## clean W(110) surface, reaction MoOCl4 → MoOCl3* + Cl* at a full inhibitor layer of butanal (bound by butanal → C4H7O* + ½ H2; 4.0 per nm²), less one molecule per cell,, supercell area 1.48 nm², p_gas = 10 Pa
transition-state theory on optB88-vdW//r2SCAN+rVV10 results
remark: not checked against measurements; from a constrained structure, not a true saddle; the inhibitors move aside, over an unknown barrier; with estimated vibrations
activation energy of the reaction from the adsorbed state, from the local Arrhenius slope at 400 °C: 0.51 eV
decadic logarithm of the rate coefficient in s⁻¹ for reaction out of the adsorbed state at 400 °C: 9.4
common logarithm of the rate coefficient for the reverse process (per second) at 400 °C: 9.4
log10 of the forward rate per site in s⁻¹ at 400 °C, ignoring the reverse reaction: 4.1

## SiCl* on Ru/Si-terminated RuSi(110) (CsCl-type), slab area 0.97 × 10⁻¹⁴ cm² per cell
optB88-vdW//rev-vdW-DF2 results
remark: not checked against measurements; the surface itself rearranges
Ē_f per adsorbate (θ = 12.3 nm⁻², zero of energy: SiH4(g), HCl(g), H2(g)): -0.49 eV

## amorphous indium gallium oxide with an atomic In:Ga ratio of 1:2, O atom (bonded to 1 In and 2 Ga; 3.18 Å from the defect) at an O vacancy holding one H (charge -1; as H on metal; the missing O was bonded to 2 In and 1 Ga; nearest metals Ga at 1.5 Å, In at 2.0 Å, In at 2.4 Å, Ga at 3.0 Å and Ga at 3.4 Å)
LAK on r2SCAN geometries results
remark: such values missed their lab check; a learned potential made the glass; metals trap two of the electrons, and in HSE06 such forms are almost never as stable as charge +1
C_Q(¹⁷O): 4.61 MHz

## Cu at the (10-13)[1-210] symmetric tilt grain boundary in hcp Ru, substituting for Ru 3.6 Å from the boundary plane, one solute atom per 0.67 nm²
DFT (r2SCAN) results
remark: this method missed its lab check
impurity segregation energy with respect to the substitutional position in bulk Ru (negative = attractive): -0.09 eV

## wurtzite CoO(0001) with 5.7 bridging OH per nm² (a model of cobalt's native oxide), carrying the product of MoCl5 → MoCl4* + Cl*, reaction MoCl4* + H2 → MoHCl3* + HCl, supercell area 1.40 nm², p_gas = 10 Pa
transition-state theory on HSE06-D3(BJ)//r2SCAN+rVV10 results
remark: not checked against measurements; a lower path may exist; a spin crossing wasn't calculated; other bonds change too; the precursor's own reaction is doubtful
base-10 logarithm of the per-site net rate in s⁻¹ at 150 °C, assuming no competing reactions: -4.0
base-10 logarithm of the per-site net rate in s⁻¹ at 250 °C, assuming no competing reactions: -2.6
base-10 logarithm of the per-site net rate in s⁻¹ at 350 °C, assuming no competing reactions: -1.7
base-10 logarithm of the per-site net rate in s⁻¹ at 450 °C, assuming no competing reactions: -1.0

## HfI3 (hafnium triiodide) (P63/mcm)
rev-vdW-DF2 results
remark: not checked against measurements; has imaginary modes
enthalpy of formation at 298 K from solid Hf and I2 gas at 1 bar (harmonic approximation): -1.148 eV atom⁻¹

## wurtzite ZnO (P63mc), Cu on Zn's site next to F on O's site, charge +1, Cs symmetry, local vibrational mode: the 2nd highest of 2, in a phonon gap
PBEsol at r2SCAN's lattice results
remark: its lab check passed, but had no case like this
harmonic wavenumber: 280 cm^-1

## a-In–Ga–Zn–O with cation ratio In:Ga:Zn = 2:1:1, O atom (bonded to 2 In and 1 Ga at 1.87 to 2.20 Å), pristine structure from quench run 2
DFT (r2SCAN) results
remark: such values missed their lab check; a learned potential made the glass
C_Q(¹⁷O): 4.44 MHz
η (EFG): 0.66

## gas-phase dissociative ionization e⁻ + Se(OMe)2 → Se(OMe)⁺ + OCH3 + 2 e⁻
CCSD(T)//ωB97X-D3(BJ) results
remark: not checked against measurements
thermochemical reaction threshold ΔE(0 K): 11.25 eV

## glassy phosphosilicate network of composition Si32P4O74 with 0.125 P atoms per Si, reaction Si-O + HF → Si-F + H-O of one molecule with one Si-O bond, single typical site: bond length 1.62 Å, Si under attack with 4 O neighbors, departing O with 2 Si neighbors and a bond angle of 148°
r2SCAN+rVV10 results
remark: this method missed its lab check on reaction energies; the glass is a bond-switching model
ΔEr with respect to the isolated gas molecule and the empty glass host (exothermic if < 0): 0.09 eV

## ferromagnetic Ni(111) slab with one Sn-for-Ni substitution 4.0 Å below the surface
rev-vdW-DF2 results
Sn height above the topmost atoms of the clean surface: -3.95 Å
displacement Δr of Sn from its nominal lattice site: 0.06 Å
nearest Sn–Ni separation: 2.52 Å
net Bader charge of Sn: 0.59 e
change in the slab's magnetic moment: -2.6 μB
maximal displacement magnitude among host atoms: 0.16 Å

## wurtzite AlN with Zn on 16.7% of the cation sites and Si on 16.7% of the cation sites, (0001) film at -2% biaxial strain, one quasi-random Al32Zn8Si8N48 cell
r2SCAN+rVV10 results
remark: not checked against measurements
clamped static relative permittivity perpendicular to the c axis: 8.15
static relative permittivity εr along c at constant strain: 9.39